Relaxed structures from a DFT study of the ligand transfer Cl* + H(Me2amd) → Me2amd* + HCl (Me2amd = N,N'-dimethylacetamidinate), which hands Me2amd to a top Ni atom (originally bonded to 5 Cl) on NiCl2(10-14)

They can include metastable forms and reference structures, such as a clean host or a free molecule. Learned potentials proposed many of the starting structures, and made any amorphous part.

A slab (C4Cl48H10N2Ni24, net moment 48 μB), relaxed in r2SCAN+rVV10 with the first 18 atoms held:
88
Lattice="12.4831 0 0 -4.6805 11.5724 0 0 0 27.5" pbc="T T F"
Cl 9.55 1.821 6
Cl 6.689 3.749 6
Cl 3.828 5.678 6
Cl 0.968 7.607 6
Cl -1.893 9.536 6
Cl 7.73 11.464 6
Cl 4.924 1.132 6.312
Cl 2.064 3.06 6.312
Cl -0.797 4.989 6.312
Cl 8.825 6.918 6.312
Cl 5.965 8.847 6.312
Cl 3.104 10.775 6.312
Ni 7.295 1.563 6.384
Ni 4.435 3.492 6.384
Ni 1.574 5.42 6.384
Ni -1.287 7.349 6.384
Ni 8.336 9.278 6.384
Ni 5.475 11.207 6.384
Ni 4.855 1.038 8.719
Cl 7.22 1.452 8.7
Ni 2.001 2.968 8.727
Cl 4.361 3.38 8.702
Cl 9.272 4.505 8.747
Ni -0.854 4.892 8.718
Cl 1.502 5.311 8.701
Ni 8.767 6.836 8.717
Cl -1.36 7.238 8.701
Ni 5.909 8.764 8.719
Cl 8.265 9.176 8.703
Ni 3.046 10.688 8.716
Cl 5.407 11.1 8.703
Cl 2.503 0.642 8.768
Cl -0.342 2.564 8.764
Cl 6.417 6.433 8.755
Cl 3.557 8.358 8.756
Cl 0.693 10.282 8.751
Cl 4.823 0.971 11.102
Cl 9.724 2.11 11.136
Cl 1.963 2.918 11.119
Ni 9.234 4.445 11.128
Cl -0.905 4.836 11.102
Ni 6.374 6.372 11.141
Cl 8.72 6.769 11.111
Ni 3.517 8.296 11.142
Cl 5.864 8.695 11.111
Ni 0.649 10.218 11.138
Cl 2.999 10.619 11.107
Ni 2.45 0.576 11.169
Ni -0.38 2.485 11.165
Cl 6.871 4.028 11.172
Cl 4.016 5.953 11.179
Cl 1.16 7.873 11.175
Cl -1.7 9.799 11.171
Cl 0.128 0.181 11.307
Ni 9.672 2.01 13.43
Cl 2.504 0.512 13.541
Ni 6.808 3.938 13.485
Ni 3.955 5.858 13.493
Ni 1.094 7.785 13.492
Ni -1.764 9.713 13.479
Cl -0.486 2.505 13.555
Cl 9.166 4.37 13.556
Cl 6.319 6.291 13.563
Cl 3.466 8.214 13.562
Cl 0.616 10.131 13.559
Cl 5.538 11.353 13.737
Ni 0.087 0.138 13.912
Cl 7.422 1.75 13.901
Cl 4.562 3.673 13.912
Cl 1.707 5.6 13.918
Cl -1.15 7.521 13.904
Cl 8.494 9.438 13.924
H 10.376 0.778 15.673
N 0.303 0.465 15.927
H -2.771 10.724 16.028
H 2.367 0.831 16.33
N 10.747 1.425 16.362
C 1.59 0.079 16.499
H 8.87 2.263 16.477
C -0.432 1.268 16.65
H 10.173 3.436 16.682
C 9.852 2.418 16.921
H -3.169 11.46 17.572
H 1.144 2.308 17.653
C 0.11 2.022 17.827
H 9.754 2.32 18.004
H -0.472 2.919 18.021
H 0.077 1.401 18.726

A slab (C4Cl48H10N2Ni24, net moment 48 μB), relaxed in r2SCAN+rVV10 with the first 18 atoms held:
88
Lattice="12.4831 0 0 -4.6805 11.5724 0 0 0 27.5" pbc="T T F"
Cl 9.55 1.821 6
Cl 6.689 3.749 6
Cl 3.828 5.678 6
Cl 0.968 7.607 6
Cl -1.893 9.536 6
Cl 7.73 11.464 6
Cl 4.924 1.132 6.312
Cl 2.064 3.06 6.312
Cl -0.797 4.989 6.312
Cl 8.825 6.918 6.312
Cl 5.965 8.847 6.312
Cl 3.104 10.775 6.312
Ni 7.295 1.563 6.384
Ni 4.435 3.492 6.384
Ni 1.574 5.42 6.384
Ni -1.287 7.349 6.384
Ni 8.336 9.278 6.384
Ni 5.475 11.207 6.384
Ni 4.868 1.049 8.722
Cl 7.226 1.457 8.703
Cl -0.352 2.571 8.747
Ni 2.004 2.972 8.715
Cl 4.368 3.387 8.7
Ni -0.86 4.901 8.716
Cl 1.502 5.314 8.698
Ni 8.765 6.825 8.721
Cl -1.361 7.246 8.699
Ni 5.905 8.757 8.718
Cl 8.262 9.168 8.702
Ni 3.047 10.691 8.719
Cl 5.404 11.098 8.705
Cl 2.523 0.645 8.765
Cl 9.272 4.5 8.766
Cl 6.411 6.424 8.76
Cl 3.551 8.357 8.759
Cl 0.694 10.29 8.76
Cl 4.829 0.984 11.122
Ni -0.399 2.508 11.124
Cl 1.976 2.919 11.093
Cl -0.893 4.859 11.094
Ni 6.374 6.362 11.149
Cl 8.717 6.769 11.109
Ni 3.513 8.298 11.145
Cl 5.859 8.685 11.107
Ni 0.656 10.23 11.146
Cl 2.995 10.622 11.109
Cl 0.158 0.171 11.204
Ni 2.477 0.596 11.163
Cl 6.871 4.024 11.208
Ni 9.244 4.431 11.171
Cl 4.01 5.953 11.19
Cl 1.152 7.883 11.188
Cl -1.696 9.822 11.185
Cl 9.731 2.135 11.271
Cl -0.343 2.503 13.46
Ni 6.839 3.945 13.524
Ni 3.956 5.862 13.503
Ni 1.09 7.798 13.502
Ni -1.777 9.729 13.49
Cl 5.515 11.3 13.525
Ni 0.025 0.147 13.591
Cl 2.438 0.505 13.619
Cl 9.193 4.426 13.566
Cl 6.317 6.303 13.575
Cl 3.459 8.22 13.57
Cl 0.604 10.15 13.572
Ni 9.774 2.002 13.808
Cl 8.442 9.455 13.823
Cl 4.568 3.687 13.933
Cl 1.698 5.614 13.934
Cl -1.165 7.545 13.927
Cl 7.445 1.807 14.073
H 6.473 11.385 15.546
N 11.944 0.385 15.843
N 10.37 2.106 15.824
H 10.321 4.21 16.133
H 8.774 3.365 16.225
C 11.473 1.627 16.292
H 8.237 10.198 16.344
C 9.83 3.296 16.48
H 1.396 0.068 16.636
C -4.286 11.22 16.709
H 0.906 2.135 17.068
H -0.297 3.42 17.208
C -0.142 2.348 17.274
H 9.919 3.231 17.566
H 7.875 11.224 17.752
H -0.347 2.031 18.301

A slab (C4Cl48H10N2Ni24, net moment 48 μB), relaxed in r2SCAN+rVV10 with the first 18 atoms held:
88
Lattice="12.4831 0 0 -4.6805 11.5724 0 0 0 27.5" pbc="T T F"
Cl 9.55 1.821 6
Cl 6.689 3.749 6
Cl 3.828 5.678 6
Cl 0.968 7.607 6
Cl -1.893 9.536 6
Cl 7.73 11.464 6
Cl 4.924 1.132 6.312
Cl 2.064 3.06 6.312
Cl -0.797 4.989 6.312
Cl 8.825 6.918 6.312
Cl 5.965 8.847 6.312
Cl 3.104 10.775 6.312
Ni 7.295 1.563 6.384
Ni 4.435 3.492 6.384
Ni 1.574 5.42 6.384
Ni -1.287 7.349 6.384
Ni 8.336 9.278 6.384
Ni 5.475 11.207 6.384
Ni 4.857 1.042 8.718
Cl 7.221 1.455 8.7
Ni 2.004 2.97 8.724
Cl 4.364 3.384 8.701
Ni -0.855 4.893 8.717
Cl 1.502 5.313 8.701
Ni 8.767 6.835 8.718
Cl -1.358 7.24 8.7
Ni 5.909 8.764 8.721
Cl 8.265 9.174 8.703
Ni 3.048 10.69 8.717
Cl 5.406 11.101 8.703
Cl 2.506 0.644 8.766
Cl -0.342 2.565 8.762
Cl 9.271 4.505 8.75
Cl 6.415 6.433 8.759
Cl 3.558 8.359 8.759
Cl 0.697 10.284 8.753
Cl 4.824 0.976 11.101
Cl 9.726 2.107 11.147
Cl 1.969 2.923 11.113
Ni 9.235 4.442 11.133
Cl -0.905 4.838 11.1
Ni 6.375 6.374 11.144
Cl 8.722 6.768 11.112
Ni 3.518 8.299 11.144
Cl 5.863 8.695 11.113
Ni 0.652 10.225 11.137
Cl 3.002 10.622 11.11
Ni 2.449 0.582 11.165
Ni -0.378 2.488 11.158
Cl 6.87 4.03 11.18
Cl 4.014 5.954 11.185
Cl 1.161 7.878 11.179
Cl -1.697 9.805 11.165
Cl 0.129 0.187 11.304
Ni 9.668 2.002 13.447
Cl 2.506 0.522 13.542
Cl -0.463 2.516 13.539
Ni 6.809 3.935 13.492
Ni 3.954 5.865 13.499
Ni 1.093 7.789 13.492
Ni -1.767 9.721 13.469
Cl 9.171 4.367 13.559
Cl 6.32 6.293 13.566
Cl 3.465 8.218 13.565
Cl 0.613 10.138 13.559
Cl 5.566 11.38 13.808
Ni 0.089 0.163 13.937
Cl 7.416 1.751 13.903
Cl 4.558 3.682 13.929
Cl 1.703 5.605 13.926
Cl -1.155 7.53 13.906
Cl 8.484 9.451 13.899
H 10.463 1.281 15.769
H -2.817 10.561 15.94
N 0.396 0.466 15.971
H 10.958 2.956 16.17
H 2.496 0.581 16.369
C 10.969 1.913 16.492
C -3.039 11.474 16.484
C -0.126 1.41 16.705
H 10.417 1.852 17.432
H -3.146 11.212 17.543
H 1.512 1.731 17.837
N 0.531 1.937 17.769
H -0.047 3.974 17.907
C 0.065 3.083 18.529
H -0.888 2.873 19.016
H 0.797 3.292 19.306

A slab (C4Cl47H9N2Ni24, net moment 48 μB), relaxed in r2SCAN+rVV10 with the first 18 atoms held:
86
Lattice="12.4831 0 0 -4.6805 11.5724 0 0 0 27.5" pbc="T T F"
Cl 9.55 1.821 6
Cl 6.689 3.749 6
Cl 3.828 5.678 6
Cl 0.968 7.607 6
Cl -1.893 9.536 6
Cl 7.73 11.464 6
Cl 4.924 1.132 6.312
Cl 2.064 3.06 6.312
Cl -0.797 4.989 6.312
Cl 8.825 6.918 6.312
Cl 5.965 8.847 6.312
Cl 3.104 10.775 6.312
Ni 7.295 1.563 6.384
Ni 4.435 3.492 6.384
Ni 1.574 5.42 6.384
Ni -1.287 7.349 6.384
Ni 8.336 9.278 6.384
Ni 5.475 11.207 6.384
Ni 4.864 1.048 8.724
Cl 7.231 1.452 8.702
Ni 2.015 2.984 8.732
Cl 4.378 3.39 8.698
Ni -0.851 4.911 8.722
Cl 1.51 5.326 8.696
Ni 8.769 6.834 8.723
Cl -1.362 7.256 8.695
Cl 3.551 8.347 8.739
Ni 5.905 8.758 8.712
Cl 8.259 9.178 8.704
Ni 3.037 10.682 8.702
Cl 5.401 11.098 8.706
Cl 2.512 0.66 8.802
Cl -0.333 2.584 8.807
Cl 9.283 4.497 8.793
Cl 6.42 6.424 8.765
Cl 0.679 10.287 8.751
Cl 4.86 0.989 11.11
Cl 2.027 2.971 11.116
Cl -0.881 4.915 11.094
Cl 8.724 6.797 11.11
Ni 3.494 8.268 11.117
Cl 5.846 8.689 11.101
Ni 0.635 10.225 11.142
Cl 2.981 10.602 11.079
Ni 2.495 0.634 11.216
Ni -0.327 2.592 11.212
Cl 6.916 4.031 11.244
Ni 9.271 4.472 11.191
Cl 4.025 5.935 11.175
Ni 6.385 6.367 11.153
Cl 1.134 7.875 11.164
Cl -1.714 9.851 11.22
Cl 9.802 2.126 11.348
Cl 0.151 0.271 11.367
H 4.899 10.847 12.842
Ni 3.958 5.838 13.49
Ni 1.064 7.774 13.481
Cl 3.427 8.176 13.534
Ni -1.765 9.793 13.54
Cl 2.586 0.592 13.615
Cl -0.284 2.782 13.569
Ni 6.893 4.001 13.567
Cl 9.229 4.526 13.599
Cl 6.319 6.343 13.57
Cl 0.644 10.144 13.561
Ni 9.897 2.189 13.689
Ni 0.161 0.378 13.797
Cl 1.701 5.593 13.9
Cl -1.179 7.577 13.918
C 5.049 10.84 13.918
Cl 4.634 3.688 13.95
Cl 8.487 9.609 13.997
Cl 7.602 1.868 14.107
H 5.517 9.889 14.19
N 10.611 0.38 14.265
H 4.067 10.905 14.396
C 10.968 0.424 15.619
N 12.237 0.591 15.759
H 8.988 0.641 16.382
C 9.951 0.24 16.697
H 1.123 1.603 16.936
H 5.135 10.745 16.892
C 0.471 0.73 16.997
H -3.572 11.425 17.135
H 10.255 0.715 17.628
H -0.18 0.829 17.869

A slab (C4Cl48H10N2Ni24, net moment 48 μB), relaxed in r2SCAN+rVV10 with the first 18 atoms held:
88
Lattice="12.4831 0 0 -4.6805 11.5724 0 0 0 27.5" pbc="T T F"
Cl 9.55 1.821 6
Cl 6.689 3.749 6
Cl 3.828 5.678 6
Cl 0.968 7.607 6
Cl -1.893 9.536 6
Cl 7.73 11.464 6
Cl 4.924 1.132 6.312
Cl 2.064 3.06 6.312
Cl -0.797 4.989 6.312
Cl 8.825 6.918 6.312
Cl 5.965 8.847 6.312
Cl 3.104 10.775 6.312
Ni 7.295 1.563 6.384
Ni 4.435 3.492 6.384
Ni 1.574 5.42 6.384
Ni -1.287 7.349 6.384
Ni 8.336 9.278 6.384
Ni 5.475 11.207 6.384
Ni 4.863 1.043 8.717
Cl 7.223 1.455 8.703
Ni 1.994 2.968 8.719
Cl 4.358 3.381 8.7
Ni -0.857 4.898 8.727
Cl 1.503 5.311 8.702
Cl 6.411 6.439 8.745
Ni 8.769 6.824 8.717
Cl -1.357 7.241 8.701
Ni 5.907 8.767 8.715
Cl 8.267 9.17 8.7
Ni 3.046 10.692 8.719
Cl 5.404 11.103 8.703
Cl 2.513 0.638 8.752
Cl -0.355 2.572 8.768
Cl 9.281 4.495 8.767
Cl 3.553 8.362 8.755
Cl 0.694 10.286 8.756
Ni 2.467 0.575 11.139
Cl 4.816 0.975 11.108
Cl 1.962 2.9 11.104
Cl 6.862 4.042 11.13
Cl -0.894 4.847 11.119
Ni 6.373 6.375 11.126
Cl 8.716 6.769 11.101
Ni 3.512 8.302 11.139
Cl 5.86 8.699 11.109
Ni 0.654 10.224 11.142
Cl 3 10.623 11.111
Cl 0.12 0.155 11.169
Ni -0.411 2.505 11.17
Ni 9.243 4.419 11.164
Cl 4.011 5.959 11.17
Cl 1.155 7.88 11.177
Cl -1.702 9.801 11.176
Cl 9.751 2.112 11.3
Ni 6.809 3.939 13.426
Ni 0.051 0.064 13.479
Cl -0.365 2.436 13.545
Cl 9.133 4.432 13.549
Ni 3.948 5.867 13.482
Ni 1.091 7.789 13.491
Ni -1.77 9.707 13.49
Cl 2.429 0.484 13.56
Cl 6.304 6.297 13.557
Cl 3.457 8.222 13.56
Cl 0.602 10.141 13.562
Cl 7.352 1.703 13.706
Ni 9.698 2.06 13.902
Cl 4.557 3.677 13.896
Cl 1.702 5.604 13.902
Cl -1.156 7.524 13.915
Cl 8.468 9.444 13.906
Cl 5.628 11.359 13.912
H 7.474 2.688 15.64
N 9.888 2.383 15.921
H 11.504 1.081 16.014
N 7.836 3.33 16.339
H -0.539 2.757 16.354
C 11.172 1.996 16.5
H 5.939 4.114 16.492
C 9.134 3.161 16.651
H 7.21 5.297 16.8
C 6.912 4.257 16.96
H 11.084 1.782 17.568
H 10.679 4.188 17.719
C 9.648 3.877 17.865
H 6.804 4.076 18.032
H 9.047 4.755 18.088
H 9.615 3.218 18.737

A slab (C4Cl48H10N2Ni24, net moment 48 μB), relaxed in r2SCAN+rVV10 with the first 18 atoms held:
88
Lattice="12.4831 0 0 -4.6805 11.5724 0 0 0 27.5" pbc="T T F"
Cl 9.55 1.821 6
Cl 6.689 3.749 6
Cl 3.828 5.678 6
Cl 0.968 7.607 6
Cl -1.893 9.536 6
Cl 7.73 11.464 6
Cl 4.924 1.132 6.312
Cl 2.064 3.06 6.312
Cl -0.797 4.989 6.312
Cl 8.825 6.918 6.312
Cl 5.965 8.847 6.312
Cl 3.104 10.775 6.312
Ni 7.295 1.563 6.384
Ni 4.435 3.492 6.384
Ni 1.574 5.42 6.384
Ni -1.287 7.349 6.384
Ni 8.336 9.278 6.384
Ni 5.475 11.207 6.384
Cl 2.519 0.641 8.748
Ni 4.868 1.048 8.716
Cl 7.227 1.46 8.703
Ni 1.997 2.969 8.718
Cl 4.36 3.385 8.7
Ni -0.86 4.897 8.729
Cl 1.499 5.311 8.702
Cl 6.41 6.432 8.747
Ni 8.765 6.821 8.718
Cl -1.36 7.238 8.702
Ni 5.907 8.763 8.716
Cl 8.264 9.168 8.7
Ni 3.05 10.695 8.718
Cl 5.404 11.104 8.703
Cl -0.355 2.572 8.769
Cl 9.28 4.492 8.77
Cl 3.555 8.363 8.752
Cl 0.699 10.289 8.751
Ni 2.477 0.576 11.133
Cl 4.824 0.976 11.107
Cl 1.966 2.901 11.102
Cl -0.896 4.841 11.126
Ni 6.367 6.369 11.133
Cl 8.714 6.767 11.101
Ni 3.512 8.302 11.135
Cl 5.858 8.695 11.107
Ni 0.658 10.227 11.135
Cl 3.002 10.624 11.11
Cl 0.132 0.156 11.154
Ni -0.403 2.501 11.168
Cl 6.855 4.038 11.151
Ni 9.231 4.421 11.17
Cl 3.999 5.96 11.164
Cl 1.152 7.882 11.164
Cl -1.695 9.8 11.162
Cl 9.751 2.117 11.306
Ni 0.061 0.033 13.462
Ni 6.777 3.929 13.46
Ni 3.937 5.857 13.477
Ni 1.091 7.789 13.474
Ni -1.768 9.701 13.474
Cl 2.439 0.469 13.553
Cl -0.337 2.401 13.556
Cl 9.118 4.441 13.557
Cl 6.286 6.296 13.553
Cl 3.447 8.215 13.558
Cl 0.602 10.133 13.559
Cl 7.349 1.756 13.796
Ni 9.707 2.052 13.849
Cl 5.635 11.327 13.807
Cl 4.519 3.676 13.879
Cl 1.674 5.6 13.898
Cl -1.159 7.51 13.889
Cl 8.476 9.417 13.875
H -1.313 4.064 15.093
H 8.628 0.415 15.806
N 9.758 2.167 15.866
N -1.422 4.061 16.095
H -0.268 5.758 16.08
C 9.008 1.113 16.544
C 10.319 3.074 16.622
C -0.795 5.151 16.811
H 8.15 1.513 17.095
H 9.639 0.55 17.239
H -1.527 5.789 17.312
H -0.065 4.794 17.541
C 10.161 3.052 18.113
H 9.103 3.097 18.375
H 10.547 2.115 18.516
H 10.674 3.876 18.596

A slab (C4Cl48H10N2Ni24, net moment 48 μB), relaxed in r2SCAN+rVV10 with the first 18 atoms held:
88
Lattice="12.4831 0 0 -4.6805 11.5724 0 0 0 27.5" pbc="T T F"
Cl 9.55 1.821 6
Cl 6.689 3.749 6
Cl 3.828 5.678 6
Cl 0.968 7.607 6
Cl -1.893 9.536 6
Cl 7.73 11.464 6
Cl 4.924 1.132 6.312
Cl 2.064 3.06 6.312
Cl -0.797 4.989 6.312
Cl 8.825 6.918 6.312
Cl 5.965 8.847 6.312
Cl 3.104 10.775 6.312
Ni 7.295 1.563 6.384
Ni 4.435 3.492 6.384
Ni 1.574 5.42 6.384
Ni -1.287 7.349 6.384
Ni 8.336 9.278 6.384
Ni 5.475 11.207 6.384
Cl 2.515 0.643 8.748
Ni 4.867 1.046 8.715
Cl 7.228 1.455 8.702
Ni 1.995 2.97 8.721
Cl 4.36 3.381 8.7
Ni -0.861 4.898 8.731
Cl 1.502 5.31 8.702
Cl 6.406 6.436 8.742
Ni 8.764 6.823 8.718
Cl -1.358 7.238 8.702
Cl 3.549 8.365 8.75
Ni 5.904 8.763 8.714
Cl 8.265 9.167 8.7
Ni 3.047 10.693 8.716
Cl 5.405 11.101 8.703
Cl -0.356 2.575 8.77
Cl 9.276 4.498 8.765
Cl 0.693 10.29 8.751
Cl 0.139 0.154 11.141
Ni 2.478 0.576 11.133
Cl 4.821 0.974 11.107
Cl 1.96 2.902 11.108
Cl 6.851 4.039 11.131
Cl -0.902 4.84 11.129
Ni 6.361 6.368 11.128
Cl 8.707 6.766 11.103
Ni 3.508 8.3 11.135
Cl 5.852 8.692 11.105
Ni 0.655 10.225 11.137
Cl 2.995 10.622 11.109
Ni -0.405 2.501 11.171
Ni 9.227 4.42 11.165
Cl 3.996 5.961 11.158
Cl 1.152 7.881 11.169
Cl -1.692 9.797 11.168
Cl 9.748 2.115 11.274
Ni 0.063 0.034 13.446
Ni 6.768 3.916 13.435
Ni 3.928 5.849 13.472
Cl 6.278 6.284 13.55
Ni 1.079 7.772 13.48
Ni -1.769 9.695 13.481
Cl 2.438 0.469 13.556
Cl -0.375 2.374 13.566
Cl 9.105 4.407 13.55
Cl 3.444 8.212 13.569
Cl 0.605 10.129 13.571
Cl 7.315 1.724 13.73
Cl 5.605 11.279 13.659
Ni 9.676 2.014 13.794
Cl 4.51 3.664 13.854
Cl 1.676 5.59 13.886
Cl -1.165 7.511 13.9
Cl 8.468 9.425 13.879
H 4.13 11.564 15.346
H -1.431 3.81 15.574
N 9.733 2.208 15.806
N 8.553 0.293 16.276
C 10.389 3.402 16.332
H 2.59 10.264 16.292
C 9.035 1.489 16.647
H 9.67 4.186 16.594
C 2.8 11.131 16.913
H 6.563 0.149 16.985
H 10.993 3.177 17.215
H 3.08 10.774 17.906
C 8.774 1.943 18.05
H 8.396 2.965 18.054
H 8.063 1.302 18.562
H 9.706 1.944 18.619

A slab (C4Cl47H9N2Ni24, net moment 48 μB), relaxed in r2SCAN+rVV10 with the first 18 atoms held:
86
Lattice="12.4831 0 0 -4.6805 11.5724 0 0 0 27.5" pbc="T T F"
Cl 9.55 1.821 6
Cl 6.689 3.749 6
Cl 3.828 5.678 6
Cl 0.968 7.607 6
Cl -1.893 9.536 6
Cl 7.73 11.464 6
Cl 4.924 1.132 6.312
Cl 2.064 3.06 6.312
Cl -0.797 4.989 6.312
Cl 8.825 6.918 6.312
Cl 5.965 8.847 6.312
Cl 3.104 10.775 6.312
Ni 7.295 1.563 6.384
Ni 4.435 3.492 6.384
Ni 1.574 5.42 6.384
Ni -1.287 7.349 6.384
Ni 8.336 9.278 6.384
Ni 5.475 11.207 6.384
Ni 4.863 1.042 8.711
Cl 7.222 1.452 8.705
Ni 2.005 2.975 8.723
Cl 4.37 3.382 8.703
Ni -0.85 4.909 8.722
Cl 1.514 5.314 8.696
Ni 8.774 6.845 8.732
Cl -1.35 7.255 8.696
Ni 5.91 8.761 8.723
Cl 8.263 9.189 8.698
Cl 0.685 10.279 8.738
Ni 3.043 10.678 8.7
Cl 5.397 11.107 8.702
Cl 2.506 0.644 8.765
Cl -0.352 2.574 8.793
Cl 9.286 4.516 8.806
Cl 6.434 6.434 8.802
Cl 3.562 8.345 8.751
Cl 4.823 0.962 11.1
Cl 1.99 2.919 11.11
Cl -0.834 4.881 11.095
Cl 8.759 6.85 11.115
Ni 3.519 8.279 11.142
Cl 5.858 8.734 11.109
Ni 0.632 10.196 11.115
Cl 2.989 10.595 11.077
Cl 0.1 0.208 11.246
Ni 2.467 0.591 11.153
Ni -0.372 2.555 11.192
Ni 9.288 4.526 11.213
Cl 4.053 5.962 11.218
Ni 6.415 6.409 11.214
Cl 1.151 7.863 11.162
Cl -1.731 9.816 11.174
Cl 9.737 2.169 11.349
Cl 6.958 4.101 11.367
H 7.195 0.89 12.834
Ni 4.018 5.894 13.537
Ni 1.087 7.758 13.479
Ni -1.794 9.716 13.491
Cl 0.572 10.1 13.533
Ni 0.082 0.175 13.568
Cl 2.469 0.521 13.57
Cl -0.307 2.537 13.601
Cl 9.448 4.637 13.572
Cl 6.342 6.479 13.612
Cl 3.44 8.258 13.559
Ni 9.761 2.281 13.694
Ni 7.054 4.151 13.799
C 7.116 1.03 13.909
Cl 1.744 5.605 13.918
Cl -1.176 7.532 13.898
Cl 4.687 3.759 13.996
Cl 8.443 9.536 13.951
Cl 10.324 0.033 14.113
H 6.055 1.111 14.164
N 7.814 2.263 14.263
H 7.535 0.144 14.396
C 7.714 2.607 15.618
N 7.397 3.847 15.761
H 8.677 0.867 16.391
C 7.914 1.587 16.691
H 6.984 1.033 16.843
C 7.257 4.561 17
H 7.915 5.433 16.989
H 6.231 4.929 17.078
H 8.197 2.039 17.639
H 7.481 3.956 17.881

A slab (C4Cl48H10N2Ni24, net moment 48 μB), relaxed in r2SCAN+rVV10 with the first 18 atoms held:
88
Lattice="12.4831 0 0 -4.6805 11.5724 0 0 0 27.5" pbc="T T F"
Cl 9.55 1.821 6
Cl 6.689 3.749 6
Cl 3.828 5.678 6
Cl 0.968 7.607 6
Cl -1.893 9.536 6
Cl 7.73 11.464 6
Cl 4.924 1.132 6.312
Cl 2.064 3.06 6.312
Cl -0.797 4.989 6.312
Cl 8.825 6.918 6.312
Cl 5.965 8.847 6.312
Cl 3.104 10.775 6.312
Ni 7.295 1.563 6.384
Ni 4.435 3.492 6.384
Ni 1.574 5.42 6.384
Ni -1.287 7.349 6.384
Ni 8.336 9.278 6.384
Ni 5.475 11.207 6.384
Cl 2.517 0.641 8.747
Ni 4.867 1.047 8.716
Cl 7.226 1.458 8.703
Ni 1.996 2.968 8.718
Cl 4.359 3.384 8.7
Ni -0.861 4.896 8.729
Cl 1.498 5.31 8.702
Cl 6.41 6.436 8.745
Ni 8.765 6.822 8.719
Cl -1.36 7.238 8.702
Ni 5.907 8.764 8.716
Cl 8.266 9.169 8.699
Ni 3.049 10.694 8.718
Cl 5.406 11.103 8.703
Cl -0.357 2.572 8.771
Cl 9.278 4.493 8.769
Cl 3.554 8.364 8.752
Cl 0.697 10.289 8.751
Ni 2.476 0.576 11.135
Cl 4.822 0.977 11.107
Cl 1.964 2.9 11.102
Cl 6.859 4.039 11.148
Cl -0.9 4.841 11.127
Ni 6.367 6.37 11.133
Cl 8.711 6.769 11.102
Ni 3.513 8.303 11.135
Cl 5.859 8.697 11.108
Ni 0.657 10.227 11.135
Cl 3.001 10.625 11.11
Cl 0.132 0.153 11.159
Ni -0.405 2.5 11.168
Ni 9.23 4.421 11.17
Cl 4.003 5.96 11.162
Cl 1.154 7.881 11.163
Cl -1.697 9.802 11.164
Cl 9.751 2.115 11.308
Ni 0.063 0.04 13.471
Ni 6.776 3.925 13.456
Ni 3.938 5.857 13.476
Ni 1.089 7.79 13.472
Ni -1.766 9.703 13.476
Cl 2.44 0.473 13.556
Cl -0.336 2.405 13.556
Cl 9.114 4.441 13.557
Cl 6.285 6.294 13.554
Cl 3.448 8.213 13.558
Cl 0.602 10.134 13.559
Cl 7.342 1.749 13.787
Cl 5.638 11.339 13.823
Ni 9.701 2.059 13.852
Cl 4.517 3.676 13.874
Cl 1.675 5.599 13.891
Cl -1.161 7.511 13.89
Cl 8.477 9.424 13.882
H -1.26 4.028 15.096
H 8.705 0.384 15.843
N 9.723 2.203 15.868
N -1.435 4.081 16.087
H -0.202 5.722 16.08
C 8.937 1.176 16.548
C 10.247 3.14 16.613
C -0.865 5.219 16.778
H 7.988 1.572 16.922
H -1.628 5.937 17.092
H 9.487 0.729 17.381
H -0.275 4.913 17.643
C 9.995 3.2 18.091
H 8.934 3.067 18.296
H 10.32 4.141 18.523
H 10.524 2.387 18.593
